Task: estimate the HSE06 result for the (11-20) surface of Co3Cu (R-3m) (7.4 Å film) (remark: doubtful: the cells may be in different spin or electronic states, so their differences needn't come from the stated change).
Answer: work function 4.36 eV

Task: estimate the HSE06 result for the (100) surface of SrLa4Te5 (I4/mmm) (6.8 Å film).
Answer: work function 2.67 eV